{"formula": "GeSe2Sn", "case": "atomically thin sheet, +3.2% uniaxial strain in its plane, at right angles to a shortest lattice vector", "xc": "DFT (PBE)", "remark": "without LO-TO splitting", "maximum zone-center phonon frequency (no LO-TO splitting) [cm^-1]": 217}
{"formula": "B2 AlFe", "xc": "r2SCAN meta-GGA", "remark": "without LO-TO splitting", "maximum zone-center phonon frequency (no LO-TO splitting) [cm^-1]": 367}
{"formula": "HfO6Pb2Zr", "sg": "R3m", "xc": "SevenNet-0 (machine-learned potential)", "remark": "without LO-TO splitting", "maximum zone-center phonon frequency (no LO-TO splitting) [cm^-1]": 768}
{"formula": "AsBiMg5P2Zn", "sg": "Amm2", "xc": "PET-MAD-S 1.6 (machine-learned potential)", "remark": "without LO-TO splitting", "maximum zone-center phonon frequency (no LO-TO splitting) [cm^-1]": 403}
{"formula": "epsilon-Fe", "xc": "EAM (force field)", "remark": "without LO-TO splitting", "maximum zone-center phonon frequency (no LO-TO splitting) [cm^-1]": 260}
{"formula": "Hf3WSi8", "sg": "Amm2", "xc": "PET-OMat-S (machine-learned potential)", "remark": "without LO-TO splitting", "maximum zone-center phonon frequency (no LO-TO splitting) [cm^-1]": 428}
{"formula": "Ga5N8Sc3", "sg": "P3m1", "xc": "DFT (PBE)", "remark": "without LO-TO splitting", "maximum zone-center phonon frequency (no LO-TO splitting) [cm^-1]": 686}
{"formula": "AlAsGaSb", "sg": "R3m", "case": "+1.6% biaxial strain in the (0001) plane", "xc": "r2SCAN+rVV10", "remark": "without LO-TO splitting", "maximum zone-center phonon frequency (no LO-TO splitting) [cm^-1]": 324}